Relaxed structures from a DFT study of these cases:
- interstitial Cl in Al3Li (Pm-3m)
- off-center Cl on Li's site in Al3Li (Pm-3m)
- Cl on Al's site in Al3Li (Pm-3m)
- Cl at a vacancy of Al near Al on Li's site in Al3Li (Pm-3m)

They can include metastable forms and reference structures, such as a clean host or a free molecule. Learned potentials proposed many of the starting structures, and made any amorphous part.

A periodic cell (Al162ClLi54), relaxed in r2SCAN:
217
Lattice="12.0029 0 12.0029 0 12.0029 12.0029 -12.0029 0 12.0029" pbc="T T T"
Al -1.988 0.004 2.012
Li -0.016 0.003 3.993
Al -1.999 1.998 4.002
Al 1.955 0.041 5.966
Al -3.999 1.97 5.998
Al -0.014 2.01 5.993
Al -2.005 3.996 5.999
Li 0.006 -0.001 8.002
Li 3.794 0.157 8.002
Al 5.987 1.944 8.002
Al -6.001 1.978 8.002
Al -1.995 1.986 8.002
Al 1.955 2.05 8.002
Li -3.973 3.942 8.002
Li -0.009 4.009 8.002
Li 3.996 3.999 8.002
Al -1.975 5.974 8.002
Al 1.955 0.041 10.038
Al -8.003 1.973 10.004
Al -3.999 1.97 10.006
Al -0.014 2.01 10.011
Al 3.977 2.026 10.03
Al -6.001 3.935 10.029
Al -2.005 3.996 10.005
Al 1.99 4.019 10.011
Al 5.999 4 9.999
Al -4.017 5.967 10.011
Al 0.002 6.004 10.006
Al -2.005 8.009 10.021
Al 2.001 8.001 10
Al 0.005 10.001 10.004
Al 6.023 0.075 10.156
Li -11.983 0.004 12.013
Li -0.016 0.003 12.01
Al -6.001 1.98 12.004
Al -1.999 1.998 12.002
Al 1.982 2.022 12.021
Al 5.999 2.025 12.025
Li -8.017 3.985 12.007
Li -3.986 3.98 12.01
Li -0.01 4.009 12.006
Li 3.994 4.012 12.004
Al -1.998 5.998 12.005
Al 1.998 6.005 12
Li -3.962 7.987 12.037
Li 0.003 8.001 12.006
Li 4.004 7.998 12
Al -1.976 10.017 12.028
Li 3.971 0.04 12.076
Li 8.033 0.037 12.073
Al -6.001 5.907 12.084
Al -10.013 0.003 13.99
Al -6.001 -0.001 13.989
Al -1.988 0.004 13.992
Al 1.99 0.003 14.017
Al 6.002 -0.001 14.018
Al -8.009 2.008 13.99
Al -3.997 2.005 13.996
Al 0 2.007 14.004
Al 3.994 2.008 14.017
Al 8.006 2.005 14.01
Al -6.003 3.992 14.016
Al -1.994 4.004 14.005
Al 1.993 4.006 14.006
Al 6 3.992 13.991
Al -8.016 5.992 14.021
Al -3.986 5.99 14.022
Al 0.003 6.003 14.008
Al 3.987 5.992 13.986
Al -6.001 7.989 13.996
Al -1.99 7.999 14.018
Al 1.997 8.002 13.994
Al 6.002 7.989 14.011
Al -3.995 9.997 14.014
Al 0.001 10.001 14.005
Li -8.032 0.04 15.931
Li -3.97 0.037 15.934
Al 6.002 5.907 15.923
Li 0.02 0.004 15.994
Al -10.021 2.022 15.986
Al -6.004 2.025 15.982
Al -1.985 2.019 15.994
Al 1.998 2.002 16.008
Al 6.002 1.98 16.003
Li -8.009 4.012 16.003
Li -3.998 4.014 16.004
Li 0.007 4.009 16.01
Li 3.986 3.985 16
Li 8.017 3.98 15.997
Li 11.993 4.009 16.001
Al -6.002 6.001 16.01
Al -1.994 6.005 16.012
Al 2.004 6.004 16.006
Al 10.005 5.998 16.002
Li -7.999 7.998 16.007
Li -4.002 7.998 16.007
Li 0.004 8.005 16.009
Li 3.964 7.994 15.969
Al -6.001 9.99 16.008
Al -2.003 10 16.009
Al 1.982 10.018 15.984
Al 6.008 9.996 16.008
Li -4 11.992 16.004
Al 5.999 7.859 17.731
Al -5.98 0.075 17.851
Al 3.929 10.103 17.882
Al -1.963 0.032 17.977
Al -8.026 2.026 17.976
Al -3.985 2.032 17.982
Al 0.006 2.008 18.003
Al 4 1.973 18.003
Al 6.002 3.935 17.978
Al -10.013 4.019 17.996
Al -6.004 4 18.007
Al -1.993 4.011 18.006
Al 2.009 4.003 18.005
Al -8.001 6.002 18.007
Al -4.001 6.004 18.009
Al 0.008 6.012 18.009
Al 4.023 5.977 18.006
Al 7.986 5.967 17.996
Al -10.002 8.001 18.007
Al -6 7.995 18.006
Al -1.998 8.003 18.01
Al 2.016 8.013 17.999
Al -8 9.991 18.006
Al -4.001 9.991 18.007
Al 0.001 10.004 18.004
Al -6.001 11.982 18.002
Al -2.003 11.993 18.005
Al -3.94 0.045 20.005
Al -1.982 2.019 20.005
Al 1.995 1.989 20.005
Li 3.978 3.942 20.005
Li -4.008 4.007 20.005
Li 0.019 4.017 20.005
Al 6.004 5.778 20.005
Al -10.003 6.005 20.005
Al -6.003 5.997 20.005
Al -1.997 6.006 20.005
Al 2.007 6.002 20.005
Li 8.182 7.895 20.005
Li -8 7.999 20.005
Li -4.002 7.999 20.005
Li 0.023 8.018 20.005
Li 3.948 7.971 20.005
Li 11.995 7.999 20.005
Cl 6.134 8.802 20.005
Al -10.004 9.996 20.005
Al -6.001 9.992 20.005
Al -1.997 9.999 20.005
Al 2.054 10.03 20.005
Al 9.987 10.018 20.005
Li 5.739 10.852 20.005
Li -8.001 11.985 20.005
Li -4.002 11.985 20.005
Al -1.963 0.032 22.033
Al -3.985 2.032 22.028
Al 0.006 2.008 22.007
Al -1.993 4.011 22.004
Al 2.009 4.003 22.005
Al -8.001 6.002 22.003
Al -4.001 6.004 22.001
Al 0.008 6.012 22.001
Al 4.023 5.977 22.004
Al -6 7.995 22.004
Al -1.998 8.003 22
Al 2.016 8.013 22.011
Al -8 9.991 22.003
Al -4.001 9.991 22.003
Al 0.001 10.004 22.006
Al -9.999 11.995 22.004
Al -6.001 11.982 22.007
Al -2.003 11.993 22.005
Al 3.929 10.103 22.127
Al 8.074 10.102 22.112
Al 5.999 7.859 22.278
Al -1.985 2.019 24.016
Al 1.998 2.002 24.002
Li -3.998 4.014 24.006
Li 0.007 4.009 24
Al -6.002 6.001 23.999
Al -1.994 6.005 23.997
Al 2.004 6.004 24.004
Li -4.002 7.998 24.003
Li 0.004 8.005 24.001
Li 3.964 7.994 24.04
Al -9.998 9.998 24.002
Al -6.001 9.99 24.002
Al -2.003 10 24.001
Al 1.982 10.018 24.026
Al 6.008 9.996 24.002
Li -8.003 11.993 24.001
Li -4 11.992 24.005
Al 0 2.007 26.006
Al -1.994 4.004 26.004
Al 1.993 4.006 26.004
Al -3.986 5.99 25.987
Al 0.003 6.003 26.002
Al -1.99 7.999 25.992
Al 1.997 8.002 26.016
Al -8.004 9.998 25.994
Al -3.995 9.997 25.995
Al 0.001 10.001 26.005
Al 3.998 9.998 26.018
Al 1.998 6.005 28.009
Li -3.962 7.987 27.973
Li 0.003 8.001 28.004
Al -1.976 10.017 27.981
Al 2.005 9.998 28.011
Li 4 11.993 28.011
Al -3.928 10.102 29.901
Al 0.002 6.004 30.004
Al -2.005 8.009 29.989
Al 0.005 10.001 30.006
Al 2.004 11.995 30.008
Li 0.011 12 32.008

A periodic cell (Al162ClLi53), relaxed in r2SCAN:
216
Lattice="12.0029 0 12.0029 0 12.0029 12.0029 -12.0029 0 12.0029" pbc="T T T"
Al -0.024 1.979 2.05
Al -2.01 0 6.006
Al -0.001 2 6.003
Al -2.009 3.999 6.007
Al -5.946 1.999 7.944
Li 3.998 0.001 8.002
Li 7.988 0.001 8
Al -1.996 1.999 8.001
Al 2.001 1.998 8
Al 5.995 2.001 8.006
Li 0.001 3.997 8.001
Li 3.998 3.997 8.003
Al -2.005 6.001 8.004
Al 2 5.995 8.003
Li -0.007 7.98 7.991
Al -5.996 0.007 10.008
Al -1.991 -0.001 10.002
Al 2.001 -0.001 10.002
Al 5.994 0.001 10.004
Al -3.971 2 9.998
Al 0.005 1.999 10
Al 3.998 1.999 10.002
Al 7.994 2.001 10.003
Al -5.992 3.994 10.003
Al -1.99 3.999 10.003
Al 2.002 3.998 10.002
Al 5.995 3.999 10.004
Al -4.004 5.997 10.002
Al 0.002 5.997 10.003
Al 3.997 6 10.005
Al 1.998 7.998 10.001
Li -8.005 0.011 12.003
Li 0.006 -0.001 12.003
Li 3.997 0.001 12.003
Li 7.989 0.006 12.003
Al -5.9 2.002 12.003
Al -1.986 1.999 12.003
Al 1.999 1.999 12.003
Al 5.996 2.001 12.003
Cl -9.257 2.098 12.003
Li -3.973 4.011 12.003
Li 0.007 4 12.003
Li 3.996 3.998 12.003
Li 7.994 4.002 12.003
Al -6 6.005 12.003
Al -1.995 6.003 12.003
Al 2 6.001 12.003
Al 5.993 5.998 12.003
Li -4.009 7.995 12.003
Li 0.001 7.992 12.003
Li 3.995 8.006 12.003
Al -1.996 10.009 12.003
Al -5.996 0.007 13.998
Al -1.991 -0.001 14.004
Al 2.001 -0.001 14.004
Al 5.994 0.001 14.001
Al -3.971 2 14.007
Al 0.005 1.999 14.006
Al 3.998 1.999 14.004
Al 7.994 2.001 14.003
Al -5.992 3.994 14.003
Al -1.99 3.999 14.003
Al 2.002 3.998 14.004
Al 5.995 3.999 14.002
Al 9.998 4.002 14.008
Al -8.004 6 14.012
Al -4.004 5.997 14.004
Al 0.002 5.997 14.003
Al 3.997 6 14.001
Al 7.993 6.001 14.002
Al -2.006 7.997 14.005
Al 1.998 7.998 14.005
Al 5.995 8.001 14
Al -0.034 9.967 14.026
Al 3.991 10.014 14.003
Al -2.023 11.992 14.017
Al 1.923 11.922 14.11
Al -7.89 2.002 14.163
Li 3.998 0.001 16.004
Li 7.988 0.001 16.006
Al -9.993 1.999 15.97
Al -1.996 1.999 16.005
Al 2.001 1.998 16.006
Al 5.995 2.001 16
Al 10.002 1.996 15.996
Li -7.987 4.021 16.027
Li -3.993 4.01 16.009
Li 0.001 3.997 16.005
Li 3.998 3.997 16.003
Li 7.998 4 15.999
Li 11.967 4.02 16.048
Al -6.003 6.002 16.006
Al -2.005 6.001 16.002
Al 2 5.995 16.002
Al 5.999 6.002 15.998
Al 9.986 6.01 16.012
Li -4.009 7.996 16
Li -0.007 7.98 16.015
Li 3.999 7.999 16.002
Li 7.994 8.006 15.999
Al -2.02 9.988 16.017
Al 1.984 9.98 16.021
Al 5.999 10.001 16.003
Li 4.014 11.983 16.023
Al -5.946 1.999 16.062
Li -0.036 11.981 16.054
Al -2.01 0 18
Al -7.997 2 18
Al -3.998 2 18.014
Al -0.001 2 18.003
Al 4.006 2 18.009
Al 8.005 2 17.994
Al -10.002 4.002 18.003
Al -5.995 4.01 18.02
Al -2.009 3.999 17.999
Al 2.001 4.002 18.006
Al 6.008 4.01 17.988
Al -8.001 6.005 18.016
Al -4.005 6.005 18.008
Al -0.009 6.008 17.994
Al 4.002 6.005 17.993
Al 7.997 6.005 18.001
Al 11.993 6.008 18.015
Al -10.006 8.001 18.005
Al -6.004 8.001 18.007
Al -2.011 8 18.007
Al 1.997 8.001 18.004
Al 5.999 8.001 18.002
Al 9.992 8 18.002
Al -4.007 9.996 18.005
Al -0.008 9.992 18.013
Al 3.999 9.997 18.012
Al 7.996 9.996 18.004
Al -5.996 11.993 17.991
Al 2.001 12 18.005
Al 6.007 11.993 18.017
Al -2.001 1.996 20.012
Al 2.01 1.999 20.039
Li -4.005 4 20.01
Li -0.036 4.02 19.961
Li 4.016 4.021 19.982
Li 8.01 4.01 20
Al -6.004 6.002 20.011
Al -2.017 6.01 19.996
Al 1.988 6.034 19.97
Al 6 6.002 20.002
Li -8.004 7.999 20.007
Li -4.009 8.006 20.009
Li -0.011 8.016 20
Li 4 8.007 20.004
Li 7.994 7.996 20.009
Al -6.004 10.001 20.006
Al -2.006 9.999 20.008
Al 1.998 10.006 20.005
Al 5.998 10 20.009
Al 9.983 9.988 19.992
Li -7.989 11.983 19.985
Li -3.993 11.991 20.001
Li -0.001 12.001 20.002
Al 4.113 2.002 21.845
Al 1.947 4.106 21.857
Al -0.024 1.979 21.956
Al -2.005 4.002 22.001
Al -4.01 6.001 22.006
Al -0.032 6.024 21.99
Al 3.999 6 21.997
Al -6.008 8.001 22.008
Al -2.008 8.006 22.005
Al 1.997 8.002 22.009
Al 5.995 8.002 22.007
Al 9.997 7.997 22.004
Al -8.012 10.014 22.005
Al -4.005 10.005 22.007
Al 0.001 10.003 22.006
Al 3.996 10.001 22.01
Al 7.996 10.003 22.007
Al 11.969 9.967 21.983
Al 9.979 11.992 21.992
Al 0.001 0.015 24.006
Al -1.976 2.001 24.006
Li 0.012 3.998 24.006
Li 4.028 4.048 24.006
Al -2.002 5.996 24.006
Al 1.984 5.975 24.006
Li -4.007 8.003 24.006
Li -0.002 8 24.006
Li 3.99 7.992 24.006
Al -10.024 10.033 24.006
Al -6.011 10.006 24.006
Al -1.996 10 24.006
Al 1.998 10.004 24.006
Al 5.996 10.004 24.006
Li -3.975 11.991 24.006
Al -0.032 6.024 26.022
Al -2.008 8.006 26.007
Al 1.997 8.002 26.002
Al 5.995 8.002 26.005
Al -4.005 10.005 26.004
Al 0.001 10.003 26.005
Al 3.996 10.001 26.002
Al 7.996 10.003 26.005
Al 1.947 4.106 26.155
Al 1.988 6.034 28.042
Li -0.011 8.016 28.012
Li 4 8.007 28.008
Al -2.006 9.999 28.003
Al 1.998 10.006 28.007
Al 5.998 10 28.003
Li -3.993 11.991 28.01
Li -0.001 12.001 28.01
Al -0.008 9.992 29.998
Al 3.999 9.997 30
Al 2.001 12 30.007
Al 1.984 9.98 31.991
Li -0.036 11.981 31.957
Al 1.923 11.922 33.902
